Computed values

| formula | case | method | remark | initial-state indium 1s core-electron binding energy minus its mean value in the film without defects [eV] | initial-state In 1s core-level shift (CLS) from the same atom's binding energy in the pristine structure [eV] |
|---|---|---|---|---|---|
| indium gallium oxide (amorphous, 1 In per 5 Ga) | In atom (bonded to 6 O; 3.67 Å from the defect) at interstitial H (charge +1; as a hydroxyl; nearest metals Ga at 2.4 Å, In at 2.6 Å, Ga at 2.7 Å, Ga at 2.9 Å and Ga at 3.0 Å) | r²SCAN | not checked against measurements; a learned potential made the glass; without the cell's charged background, about 0.2 eV higher per unit of positive charge; with the core hole its sign may differ | -0.53 | 0.04 |